Calculated properties

[r2SCAN+rVV10] TiN(111) slab capped by a complete layer of NH in place of the next N plane, S atom (in CH3O3S, which has no bond to the surface; bonded to 3 O and C) of reacted MeSO3H (split into CH3O3S (with no bond to the surface) and H (on N)), adsorbate coverage of 1.08 per nm² (remark: an idealized termination; other products may be lower): bond length S-O = 1.47 Å, bond length S-C = 1.77 Å, height above the adsorbate-free surface's top heavy atom = 3.1 Å